Calculated properties

crystal; case; method; remark; BE(Ir 4f7/2) relative to the Fermi edge with single-line experimental calibration [eV]; E_B(Ir 4f7/2) − E_B(substrate Ir 4f7/2) [eV]; Ir 4f7/2 core-level shift excluding final-state screening, relative to the same line of the substrate [eV]; final-state contribution to the Ir 4f7/2 core-level shift relative to the substrate peak [eV]
bare Ir(111) slab; "surface Ir atom (bonded to 9 Ir, and to C and 2 Co of the adsorbate; level with the adsorbate-free surface's top heavy atom) beside reacted dicobalt hexacarbonyl tert-butylacetylene (split into C10H9Co2O4 (on Ir), 2 × CO (on Ir) and H (on Ir)), 0.63 nm⁻² coverage"; r²SCAN ΔSCF on r²SCAN+rVV10 geometries; "its lab check passed, but had no case like this; other products may be lower"; 60.85; 0.04; -0.10; 0.14